Calculated properties

According to LAK on r2SCAN geometries, a Ga atom (bonded to 4 O; to 5 O without the defect; 2.30 Å from the defect) at an O vacancy (charge +2; the missing O was bonded to 1 In and 2 Ga; nearest metals Ga at 2.0 Å, In at 2.1 Å, Ga at 2.3 Å, Zn at 2.7 Å and In at 3.4 Å) in amorphous In-Ga-Zn oxide (In:Ga:Zn = 3:1:1) (remark: such values missed their lab check; a learned potential made the glass) has a ⁷¹Ga quadrupole coupling constant (C_Q) of -13.7 MHz.
At the HSE06 on r2SCAN geometries level, a Ga atom (bonded to 4 O at 1.78 to 1.89 Å) in a-InGaZnO$_4$ (cooling rate 270 K/ps) (defect-free, quenched sample 7) (remark: such values missed their lab check; a learned potential made the glass) shows a ⁷¹Ga quadrupole coupling constant (C_Q) of -20.5 MHz.
At the r2SCAN level, a Ga atom (bonded to 5 O; to 6 O without the defect; 2.30 Å from the defect) at an O vacancy (charge 0; the missing O was bonded to 3 Ga; nearest metals Ga at 1.4 Å, Ga at 1.5 Å, Ga at 2.3 Å, Ga at 2.7 Å and Ga at 3.4 Å) in amorphous In-Ga oxide (In:Ga = 1:5) (remark: such values missed their lab check; a learned potential made the glass; includes a lasting rearrangement of the glass) shows a ⁷¹Ga quadrupole coupling constant (C_Q) of -18.2 MHz and a η (EFG) of 0.71.
At the HSE06 on r2SCAN geometries level, a Ga atom (bonded to 5 O; 3.58 Å from the defect) at an O vacancy holding one H (charge +1; as H on metal; the missing O was bonded to 1 In and 2 Ga; nearest metals Ga at 1.8 Å, Ga at 2.2 Å, In at 2.5 Å, Ga at 2.8 Å and In at 3.6 Å) in indium gallium oxide (amorphous, 1 In per 1 Ga) (remark: such values missed their lab check; a learned potential made the glass) shows a ⁷¹Ga quadrupole coupling constant (C_Q) of 14.4 MHz.
According to HSE06 on r2SCAN geometries, a Ga atom (bonded to 4 O; to 5 O without the defect; 3.64 Å from the defect) at interstitial H (charge -1; as a hydroxyl; nearest metals Ga at 2.4 Å, Ga at 2.7 Å, In at 2.7 Å, Ga at 2.8 Å and Ga at 3.1 Å) in amorphous phase of In-Ga-Zn-O with 2:1:1 cation stoichiometry (remark: such values missed their lab check; a learned potential made the glass; the structure isn't a minimum in HSE06; it may ionize in a larger cell; metals trap two of the electrons, and in HSE06 such forms are almost never as stable as charge +1) has a ⁷¹Ga quadrupole coupling constant (C_Q) of 20.7 MHz.
According to r2SCAN, a Ga atom (bonded to 6 O; 3.31 Å from the defect) at an O vacancy holding one H (charge -1; as H on metal; the missing O was bonded to 3 Ga; nearest metals Ga at 1.1 Å, Ga at 1.6 Å, Ga at 2.5 Å, Ga at 3.1 Å and Ga at 3.4 Å) in amorphous Ga2O3 (remark: such values missed their lab check; a learned potential made the glass; metals trap two of the electrons, and in HSE06 such forms are almost never as stable as charge +1) has a ⁷¹Ga quadrupole coupling constant (C_Q) of 8.5 MHz and a η (EFG) of 0.56.
At the LAK on r2SCAN geometries level, a Ga atom (bonded to 4 O; 2.38 Å from the defect) at interstitial H (charge +1; as a hydroxyl; nearest metals Zn at 2.2 Å, Zn at 2.4 Å, Ga at 2.4 Å, Zn at 2.5 Å and Zn at 2.5 Å) in amorphous In-Ga-Zn oxide (In:Ga:Zn = 1:3:2) (remark: such values missed their lab check; a learned potential made the glass) shows a ⁷¹Ga quadrupole coupling constant (C_Q) of 21.8 MHz.
At the HSE06 on r2SCAN geometries level, a Ga atom (bonded to 4 O; 3.32 Å from the defect) at interstitial H (charge -1; as H on metal; nearest metals Zn at 1.7 Å, In at 1.8 Å, Zn at 2.6 Å, Ga at 3.2 Å and Zn at 3.2 Å) in amorphous phase of In-Ga-Zn-O with 1:1:4 cation stoichiometry (remark: such values missed their lab check; a learned potential made the glass; usually not the lowest form at this charge; the sign means little, as η is near 1) shows a ⁷¹Ga quadrupole coupling constant (C_Q) of -14.3 MHz.